DFT results

Compound, Case, Method, Remark, Result
an interstitial H2 molecule in amorphous InGaZnO4 of low density (5.53 g/cm³), mean over sites beside voids, DD-PBE0 + transition-state theory with r²SCAN prefactors, a learned potential made the glass; not checked against measurements, "log10(Γ/s⁻¹) for H2 site-to-site hopping via the lowest barrier, q = 0, T = 100 °C 3.5; log10(Γ/s⁻¹) for H2 site-to-site hopping via the lowest barrier, q = 0, T = 250 °C 5.9; log10(Γ/s⁻¹) for H2 site-to-site hopping via the lowest barrier, q = 0, T = 400 °C 7.2"
an O vacancy holding two H in amorphous In-Ga-Zn oxide (In:Ga:Zn = 1:1:4), mean over sites, HSE06 (relaxed in HSE06) + transition-state theory with r²SCAN prefactors, a learned potential made the glass; not checked against measurements, "common logarithm of the lowest-barrier rate per second for one of two metal-bound H moving to form a hydroxyl, the other H staying on metal, q = 0, 100 °C -7.3; common logarithm of the lowest-barrier rate per second for one of two metal-bound H moving to form a hydroxyl, the other H staying on metal, q = 0, 250 °C -1.6; common logarithm of the lowest-barrier rate per second for one of two metal-bound H moving to form a hydroxyl, the other H staying on metal, q = 0, 400 °C 1.7"
V_O in a-In-Ga-Zn-O (In:Ga:Zn = 4:1:1), mean across sites, r²SCAN + transition-state theory, a learned potential made the glass; not checked against measurements, "log10 vacancy hopping rate [s⁻¹], lowest-Ea jump, charge +2, 100 °C 5.7; log10 vacancy hopping rate [s⁻¹], lowest-Ea jump, charge +2, 250 °C 7.8; log10 vacancy hopping rate [s⁻¹], lowest-Ea jump, charge +2, 400 °C 9.0"